Relaxed structures from a DFT study of interstitial F at the Ga core of the 30° Shockley partial in GaSb (F-43m)

They can include metastable forms and reference structures, such as a clean host or a free molecule. Learned potentials proposed many of the starting structures, and made any amorphous part.

The defect in the perfect supercell (FGa288Sb288, charge -1), relaxed in r2SCAN:
577
Lattice="22.5373 -21.2484 0 22.5373 21.2484 0 0 0 17.3492" pbc="T T T"
Sb 22.537 -18.591 0
Ga 25.041 -17.704 0
Sb 17.526 -15.052 0.001
Sb 25.042 -15.049 0
Ga 20.03 -14.167 0.001
Sb 12.518 -11.511 0
Sb 20.029 -11.511 0.001
Sb 27.541 -11.505 -0.001
Ga 15.022 -10.625 -0.001
Ga 22.534 -10.626 0
Ga 30.05 -10.63 0
Sb 15.023 -7.969 0
Sb 22.525 -7.97 0.005
Ga 10.016 -7.08 -0.001
Ga 17.527 -7.084 0
Ga 25.027 -7.085 0.006
Ga 32.556 -7.058 0.031
Sb 10.017 -4.425 0
Sb 17.529 -4.429 -0.001
Sb 25.043 -4.428 0.001
Sb 40.066 -4.428 -0.002
Ga 5.008 -3.538 0
Ga 12.521 -3.539 -0.001
Ga 20.034 -3.543 0
Ga 27.548 -3.536 -0.001
Sb 5.009 -0.883 0
Sb 12.521 -0.884 -0.001
Sb 20.035 -0.887 -0.001
Sb 27.545 -0.881 0.003
Sb 42.57 -0.885 0
Ga -0.002 0.001 0
Ga 7.513 0.005 0
Ga 15.027 -0.001 0
Ga 22.539 -0.001 -0.001
Ga 37.557 -0.003 -0.001
Sb 7.514 2.66 0
Sb 15.027 2.654 0
Sb 22.538 2.655 -0.001
Sb 37.56 2.654 0
Ga 10.019 3.545 0.002
Ga 17.53 3.542 0
Ga 25.042 3.541 -0.001
Ga 32.553 3.539 -0.001
Ga 40.063 3.54 0
Sb 10.022 6.197 0.001
Sb 17.53 6.198 -0.001
Sb 25.042 6.197 -0.001
Sb 32.552 6.196 0
Ga 12.529 7.085 0.01
Ga 20.034 7.083 0
Ga 27.546 7.084 -0.001
Ga 35.056 7.081 -0.001
Sb 20.037 9.739 0.001
Sb 27.546 9.74 -0.001
Ga 15.016 10.616 0.006
Ga 22.54 10.625 0.001
Ga 30.049 10.626 -0.001
Sb 15.046 13.275 0.011
Sb 22.54 13.281 -0.001
Sb 30.05 13.282 -0.001
Ga 17.542 14.163 0.008
Ga 25.042 14.167 0
Sb 25.042 16.823 0
Ga 20.03 17.707 0
Ga 21.283 -17.707 2.169
Sb 21.284 -15.051 2.169
Sb 28.8 -15.045 2.167
Ga 16.274 -14.167 2.169
Ga 23.789 -14.164 2.168
Sb 16.273 -11.511 2.169
Sb 23.786 -11.509 2.17
Sb 31.306 -11.504 2.17
Ga 11.267 -10.624 2.168
Ga 18.777 -10.626 2.169
Ga 26.292 -10.623 2.168
Sb 11.267 -7.968 2.168
Sb 18.775 -7.97 2.171
Sb 26.294 -7.967 2.168
Sb 33.808 -7.973 2.179
Ga 13.77 -7.082 2.168
Ga 21.278 -7.084 2.172
Ga 28.804 -7.086 2.16
Ga 36.312 -7.086 2.168
Sb 6.261 -4.424 2.169
Sb 13.772 -4.427 2.168
Sb 21.285 -4.427 2.169
Sb 28.798 -4.427 2.167
Sb 36.309 -4.429 2.168
Ga 8.765 -3.538 2.169
Ga 16.278 -3.543 2.168
Ga 23.791 -3.543 2.168
Ga 31.302 -3.537 2.167
Ga 38.812 -3.545 2.168
Sb 1.253 -0.883 2.169
Sb 8.765 -0.883 2.169
Sb 16.279 -0.888 2.168
Sb 23.79 -0.886 2.169
Sb 31.298 -0.881 2.17
Sb 38.812 -0.888 2.168
Ga 3.757 0.004 2.169
Ga 11.27 0.001 2.169
Ga 18.783 -0.001 2.168
Ga 26.294 0.002 2.17
Ga 33.805 -0.003 2.167
Ga 41.315 -0.002 2.168
Sb 3.758 2.66 2.168
Sb 11.271 2.656 2.17
Sb 18.783 2.655 2.168
Sb 26.293 2.658 2.169
Sb 33.804 2.654 2.169
Sb 41.317 2.655 2.169
Ga 6.262 3.548 2.168
Ga 13.777 3.537 2.172
Ga 21.287 3.541 2.168
Ga 28.799 3.541 2.165
Ga 36.307 3.54 2.169
Sb 13.778 6.189 2.173
Sb 21.288 6.197 2.168
Sb 28.797 6.197 2.167
Sb 36.307 6.196 2.169
Ga 8.77 7.089 2.166
Ga 16.28 7.082 2.17
Ga 23.791 7.083 2.168
Ga 31.301 7.083 2.168
Sb 16.282 9.738 2.169
Sb 23.793 9.739 2.168
Sb 31.301 9.739 2.168
Ga 11.282 10.615 2.16
Ga 18.785 10.622 2.171
Ga 26.296 10.625 2.169
Sb 18.793 13.279 2.174
Sb 26.297 13.281 2.168
Ga 21.293 14.166 2.171
Ga 28.799 14.168 2.168
Sb 21.287 16.823 2.169
Ga 23.79 17.709 2.169
Sb 22.537 -18.591 4.337
Ga 25.042 -17.704 4.337
Sb 17.527 -15.052 4.337
Sb 25.043 -15.048 4.337
Ga 20.031 -14.166 4.337
Ga 27.549 -14.161 4.337
Sb 12.517 -11.51 4.337
Sb 20.029 -11.51 4.337
Sb 27.547 -11.505 4.338
Ga 15.021 -10.625 4.337
Ga 22.533 -10.624 4.337
Ga 30.056 -10.623 4.338
Sb 15.019 -7.969 4.337
Sb 22.536 -7.968 4.337
Sb 30.049 -7.966 4.338
Ga 10.016 -7.081 4.337
Ga 17.522 -7.084 4.337
Ga 25.044 -7.084 4.337
Ga 32.557 -7.087 4.337
Sb 10.017 -4.426 4.337
Sb 17.528 -4.428 4.337
Sb 25.041 -4.427 4.337
Sb 32.551 -4.429 4.337
Sb 40.067 -4.428 4.337
Ga 5.009 -3.537 4.337
Ga 12.521 -3.541 4.337
Ga 20.033 -3.542 4.337
Ga 27.548 -3.545 4.337
Ga 35.056 -3.546 4.337
Sb 5.01 -0.882 4.337
Sb 12.522 -0.887 4.337
Sb 20.034 -0.886 4.338
Sb 27.545 -0.887 4.337
Sb 35.055 -0.889 4.337
Sb 42.57 -0.886 4.337
Ga -0.001 0.001 4.337
Ga 7.514 0.006 4.337
Ga 15.028 -0.005 4.337
Ga 22.538 -0.001 4.337
Ga 30.048 0.004 4.337
Ga 37.559 -0.004 4.337
Sb 15.03 2.648 4.338
Sb 7.514 2.661 4.338
Sb 22.539 2.655 4.338
Sb 30.047 2.659 4.337
Sb 37.56 2.653 4.337
Ga 10.02 3.546 4.337
Ga 17.532 3.54 4.338
Ga 25.042 3.544 4.337
Ga 32.552 3.541 4.337
Ga 40.063 3.54 4.337
Sb 10.019 6.201 4.337
Sb 17.534 6.195 4.338
Sb 25.042 6.199 4.338
Sb 32.552 6.197 4.337
Ga 12.525 7.083 4.337
Ga 20.037 7.081 4.338
Ga 27.547 7.082 4.337
Ga 35.055 7.082 4.337
Sb 12.522 9.738 4.338
Sb 20.039 9.737 4.338
Sb 27.547 9.739 4.337
Ga 15.027 10.62 4.338
Ga 22.542 10.624 4.338
Ga 30.05 10.625 4.337
Sb 15.029 13.277 4.337
Sb 22.547 13.28 4.337
Sb 30.05 13.281 4.337
Ga 17.532 14.163 4.337
Ga 25.048 14.168 4.337
Sb 25.043 16.824 4.337
Ga 20.032 17.706 4.337
Ga 21.283 -17.707 6.506
Sb 21.284 -15.051 6.506
Sb 28.8 -15.045 6.507
Ga 16.274 -14.167 6.506
Ga 23.789 -14.165 6.506
Sb 16.273 -11.511 6.506
Sb 23.786 -11.509 6.505
Sb 31.306 -11.504 6.505
Ga 11.267 -10.624 6.506
Ga 18.777 -10.626 6.506
Ga 26.292 -10.623 6.506
Sb 11.267 -7.968 6.507
Sb 18.775 -7.97 6.504
Sb 26.294 -7.967 6.506
Sb 33.808 -7.973 6.495
Ga 13.77 -7.083 6.507
Ga 21.278 -7.083 6.502
Ga 28.804 -7.086 6.515
Ga 36.313 -7.086 6.506
Sb 6.261 -4.424 6.506
Sb 13.772 -4.427 6.507
Sb 21.285 -4.427 6.506
Sb 28.798 -4.427 6.507
Sb 36.309 -4.429 6.507
Ga 8.765 -3.538 6.506
Ga 16.278 -3.543 6.507
Ga 23.791 -3.543 6.507
Ga 31.302 -3.537 6.507
Ga 38.812 -3.545 6.506
Sb 1.253 -0.883 6.506
Sb 8.765 -0.883 6.506
Sb 16.279 -0.889 6.507
Sb 23.79 -0.886 6.506
Sb 31.299 -0.881 6.504
Sb 38.812 -0.888 6.506
Ga 3.757 0.004 6.506
Ga 11.27 0.002 6.505
Ga 18.783 -0.001 6.507
Ga 26.294 0.002 6.505
Ga 33.805 -0.003 6.507
Ga 41.315 -0.002 6.506
Sb 3.758 2.66 6.506
Sb 11.271 2.656 6.505
Sb 18.783 2.655 6.507
Sb 26.294 2.658 6.505
Sb 33.804 2.655 6.506
Sb 41.317 2.655 6.506
Ga 6.262 3.548 6.507
Ga 13.777 3.538 6.503
Ga 21.287 3.541 6.507
Ga 28.799 3.541 6.51
Ga 36.307 3.54 6.506
Sb 13.778 6.19 6.503
Sb 21.288 6.197 6.507
Sb 28.797 6.197 6.507
Sb 36.307 6.196 6.506
Ga 8.77 7.089 6.508
Ga 16.28 7.082 6.505
Ga 23.791 7.083 6.507
Ga 31.301 7.083 6.507
Sb 16.282 9.738 6.506
Sb 23.793 9.739 6.507
Sb 31.301 9.739 6.506
Ga 11.282 10.616 6.516
Ga 18.784 10.622 6.505
Ga 26.296 10.625 6.506
Sb 18.794 13.279 6.501
Sb 26.297 13.281 6.507
Ga 21.293 14.166 6.503
Ga 28.799 14.168 6.507
Sb 21.287 16.823 6.506
Ga 23.79 17.709 6.506
Ga 32.557 -7.058 8.643
Sb 22.537 -18.591 8.675
Ga 25.041 -17.704 8.675
Sb 17.526 -15.052 8.674
Sb 25.042 -15.049 8.675
Ga 20.03 -14.167 8.674
Ga 27.547 -14.16 8.677
Sb 12.518 -11.511 8.675
Sb 20.029 -11.511 8.674
Sb 27.54 -11.505 8.675
Ga 15.022 -10.625 8.675
Ga 22.534 -10.626 8.675
Ga 30.05 -10.63 8.675
Sb 15.023 -7.969 8.675
Sb 22.526 -7.97 8.67
Sb 30.054 -7.968 8.684
Ga 10.016 -7.08 8.675
Ga 17.527 -7.084 8.675
Ga 25.028 -7.085 8.668
Sb 10.017 -4.425 8.675
Sb 17.529 -4.429 8.675
Sb 25.043 -4.428 8.674
Sb 32.543 -4.409 8.681
Sb 40.066 -4.428 8.676
Ga 5.008 -3.538 8.675
Ga 12.521 -3.539 8.675
Ga 20.034 -3.543 8.675
Ga 27.549 -3.536 8.675
Ga 35.055 -3.548 8.678
Sb 5.009 -0.883 8.675
Sb 12.521 -0.884 8.676
Sb 20.035 -0.887 8.675
Sb 27.545 -0.881 8.672
Sb 35.055 -0.889 8.676
Sb 42.57 -0.885 8.675
Ga -0.002 0.001 8.674
Ga 7.513 0.005 8.675
Ga 15.026 -0.001 8.675
Ga 22.539 -0.001 8.676
Ga 30.055 -0.009 8.684
Ga 37.557 -0.003 8.675
Sb 7.514 2.66 8.675
Sb 15.027 2.654 8.675
Sb 22.539 2.655 8.676
Sb 30.05 2.65 8.677
Sb 37.56 2.654 8.674
Ga 10.02 3.545 8.673
Ga 17.53 3.542 8.675
Ga 25.043 3.541 8.675
Ga 32.553 3.539 8.676
Ga 40.063 3.54 8.674
Sb 10.022 6.197 8.674
Sb 17.53 6.197 8.675
Sb 25.042 6.197 8.675
Sb 32.552 6.196 8.675
Ga 12.529 7.086 8.666
Ga 20.034 7.083 8.675
Ga 27.546 7.083 8.676
Ga 35.056 7.081 8.675
Sb 12.517 9.732 8.688
Sb 20.037 9.739 8.674
Sb 27.546 9.74 8.675
Ga 15.016 10.616 8.67
Ga 22.539 10.625 8.674
Ga 30.049 10.626 8.675
Sb 15.046 13.276 8.664
Sb 22.54 13.281 8.676
Sb 30.05 13.282 8.675
Ga 17.542 14.163 8.667
Ga 25.042 14.167 8.675
Sb 25.042 16.823 8.675
Ga 20.03 17.707 8.675
Ga 21.283 -17.706 10.843
Sb 21.283 -15.051 10.843
Sb 28.795 -15.051 10.846
Ga 16.274 -14.167 10.843
Ga 23.787 -14.165 10.844
Sb 16.274 -11.511 10.843
Sb 23.787 -11.509 10.842
Sb 31.297 -11.51 10.834
Ga 11.267 -10.624 10.844
Ga 18.779 -10.626 10.843
Sb 11.268 -7.968 10.844
Sb 18.778 -7.97 10.843
Sb 26.273 -7.972 10.833
Sb 33.862 -7.945 10.752
Ga 13.772 -7.082 10.844
Ga 21.282 -7.085 10.843
Ga 28.762 -7.059 10.827
Ga 36.343 -7.059 10.821
Sb 6.261 -4.424 10.844
Sb 13.773 -4.426 10.844
Sb 21.286 -4.428 10.843
Sb 28.808 -4.409 10.837
Ga 8.764 -3.537 10.844
Ga 16.278 -3.542 10.844
Ga 23.792 -3.544 10.843
Ga 38.811 -3.536 10.844
Sb 1.251 -0.885 10.843
Sb 8.765 -0.882 10.844
Sb 16.278 -0.886 10.844
Sb 23.791 -0.887 10.844
Sb 31.304 -0.905 10.849
Sb 38.815 -0.882 10.844
Ga 3.755 0.002 10.843
Ga 11.269 0.006 10.844
Ga 18.782 0 10.844
Ga 26.297 -0.001 10.845
Ga 33.802 -0.006 10.849
Ga 41.317 0.002 10.843
Sb 3.755 2.656 10.844
Sb 11.268 2.661 10.845
Sb 18.782 2.656 10.844
Sb 26.294 2.655 10.844
Sb 33.804 2.651 10.843
Sb 41.317 2.657 10.843
Ga 6.258 3.546 10.844
Ga 13.774 3.543 10.842
Ga 21.286 3.541 10.844
Ga 28.799 3.54 10.844
Ga 36.307 3.538 10.844
Sb 13.773 6.196 10.841
Sb 21.286 6.197 10.844
Sb 28.797 6.196 10.844
Sb 36.308 6.195 10.843
Ga 8.761 7.093 10.835
Ga 16.275 7.086 10.843
Ga 23.789 7.083 10.844
Ga 31.301 7.082 10.844
Sb 16.281 9.742 10.839
Sb 23.79 9.74 10.844
Sb 31.301 9.739 10.844
Ga 18.782 10.624 10.841
Ga 26.294 10.626 10.844
Sb 18.782 13.281 10.845
Sb 26.295 13.282 10.844
Ga 21.284 14.166 10.844
Ga 28.798 14.168 10.844
Sb 21.285 16.822 10.843
Ga 23.788 17.708 10.843
Ga 26.294 -10.632 10.856
Ga 33.793 -10.591 10.87
Sb 36.309 -4.409 10.855
Ga 31.34 -3.57 10.911
Sb 22.533 -18.595 13.012
Ga 25.036 -17.709 13.012
Sb 17.526 -15.053 13.012
Sb 25.035 -15.056 13.012
Ga 20.03 -14.167 13.012
Ga 27.534 -14.161 13.012
Sb 12.519 -11.511 13.012
Sb 20.03 -11.511 13.012
Sb 27.559 -11.515 13.012
Ga 15.023 -10.625 13.012
Ga 22.535 -10.626 13.012
Ga 30.082 -10.589 13.012
F 32.548 -9.565 13.011
Sb 15.023 -7.969 13.012
Sb 22.533 -7.97 13.012
Sb 29.94 -7.942 13.012
Ga 32.555 -7.548 13.013
Ga 10.016 -7.08 13.012
Ga 17.527 -7.084 13.012
Ga 25.039 -7.085 13.012
Sb 32.553 -4.628 13.012
Sb 10.017 -4.425 13.012
Sb 17.53 -4.428 13.012
Sb 25.043 -4.428 13.012
Sb 40.064 -4.428 13.012
Ga 34.979 -3.571 13.012
Ga 5.008 -3.538 13.012
Ga 12.521 -3.539 13.012
Ga 20.035 -3.543 13.012
Ga 27.551 -3.547 13.012
Sb 5.009 -0.882 13.012
Sb 12.521 -0.884 13.012
Sb 20.035 -0.886 13.012
Sb 27.548 -0.888 13.012
Sb 35.05 -0.907 13.012
Sb 42.568 -0.887 13.012
Ga 7.513 0.007 13.012
Ga 15.026 0.002 13.012
Ga 22.54 -0.002 13.012
Ga 30.056 -0.006 13.012
Ga 37.549 -0.01 13.012
Sb 37.557 2.649 13.012
Sb 7.514 2.662 13.012
Sb 15.025 2.656 13.012
Sb 22.538 2.655 13.012
Sb 30.049 2.652 13.012
Ga 17.529 3.544 13.012
Ga 25.042 3.541 13.012
Ga 32.553 3.538 13.012
Ga 40.06 3.538 13.012
Ga 10.017 3.56 13.012
Sb 10.017 6.213 13.012
Sb 17.528 6.199 13.012
Sb 25.042 6.198 13.012
Sb 32.553 6.196 13.012
Ga 12.53 7.093 13.012
Ga 20.032 7.084 13.012
Ga 27.546 7.083 13.012
Ga 35.056 7.081 13.012
Sb 12.534 9.738 13.013
Sb 20.033 9.74 13.012
Sb 27.546 9.739 13.012
Ga 15.028 10.617 13.012
Ga 22.536 10.625 13.012
Ga 30.049 10.626 13.012
Sb 15.016 13.279 13.011
Sb 22.539 13.281 13.012
Sb 30.05 13.282 13.012
Ga 17.517 14.162 13.012
Ga 25.041 14.167 13.012
Sb 25.041 16.823 13.012
Ga 20.029 17.705 13.012
Ga 22.533 21.246 13.012
Ga 31.34 -3.57 15.113
Ga 21.283 -17.706 15.181
Sb 21.283 -15.051 15.181
Sb 28.796 -15.05 15.177
Ga 16.274 -14.167 15.18
Ga 23.787 -14.165 15.18
Sb 16.274 -11.511 15.181
Sb 23.787 -11.51 15.182
Sb 31.296 -11.51 15.19
Ga 11.267 -10.624 15.18
Ga 18.779 -10.626 15.18
Ga 26.294 -10.632 15.168
Ga 33.792 -10.592 15.155
Sb 11.268 -7.968 15.18
Sb 18.778 -7.97 15.181
Sb 26.271 -7.972 15.191
Ga 13.772 -7.082 15.18
Ga 21.282 -7.085 15.18
Ga 28.761 -7.058 15.196
Ga 36.343 -7.06 15.201
Sb 6.261 -4.424 15.18
Sb 13.773 -4.426 15.18
Sb 21.286 -4.428 15.181
Sb 28.808 -4.408 15.186
Sb 36.309 -4.41 15.169
Ga 8.764 -3.537 15.18
Ga 16.278 -3.542 15.18
Ga 23.792 -3.544 15.18
Ga 38.81 -3.537 15.179
Sb 1.251 -0.885 15.181
Sb 8.765 -0.882 15.18
Sb 16.278 -0.886 15.18
Sb 23.791 -0.887 15.18
Sb 31.304 -0.906 15.175
Sb 38.814 -0.882 15.18
Ga 3.755 0.002 15.181
Ga 11.269 0.006 15.18
Ga 18.782 0 15.18
Ga 26.297 -0.001 15.179
Ga 33.801 -0.006 15.175
Ga 41.316 0.001 15.18
Sb 3.755 2.656 15.18
Sb 11.269 2.66 15.179
Sb 18.782 2.656 15.18
Sb 26.294 2.655 15.18
Sb 33.804 2.651 15.18
Sb 41.317 2.657 15.18
Ga 6.258 3.546 15.18
Ga 13.775 3.543 15.182
Ga 21.286 3.541 15.18
Ga 28.799 3.54 15.18
Ga 36.307 3.538 15.18
Sb 13.773 6.196 15.184
Sb 21.285 6.198 15.18
Sb 28.797 6.196 15.18
Sb 36.308 6.195 15.18
Ga 8.762 7.093 15.188
Ga 16.275 7.086 15.181
Ga 23.789 7.083 15.18
Ga 31.301 7.082 15.18
Sb 16.281 9.742 15.185
Sb 23.79 9.74 15.18
Sb 31.301 9.739 15.18
Ga 18.782 10.624 15.184
Ga 26.293 10.626 15.18
Sb 18.782 13.281 15.179
Sb 26.295 13.282 15.18
Ga 21.284 14.166 15.18
Ga 28.798 14.168 15.18
Sb 21.285 16.822 15.181
Ga 23.788 17.708 15.181
Sb 33.863 -7.946 15.273
Ga 27.547 -14.16 17.347
Sb 30.053 -7.968 17.339
Sb 32.543 -4.409 17.342
Ga 35.055 -3.548 17.346
Sb 35.055 -0.889 17.347
Ga 30.055 -0.009 17.34
Sb 30.05 2.65 17.347
Sb 12.517 9.731 17.337
